At the r2SCAN level, an In atom (neighbours O at 2.07, 2.15, 2.23, 2.24, 2.25 and 2.34 Å; nearest metal Ga at 3.09 Å; 4.01 Å from the defect) at an O vacancy (charge +1; the missing O was bonded to 2 In and 1 Zn; nearest metals In at 2.1 Å, In at 2.1 Å, Zn at 2.7 Å, Zn at 3.6 Å and Zn at 3.7 Å) in amorphous InGaZnO4 with a low mass density of 5.53 g cm⁻³ (remark: a learned potential made the glass; it may ionize in a larger cell; this form is never the stable one in HSE06) shows a local s spin magnetization inside the PAW sphere of 0.002 electrons, a p-projected spin density integrated over the atomic PAW sphere of -0.001 electrons and a d-orbital spin population in the atom's PAW sphere of 0.000 electrons.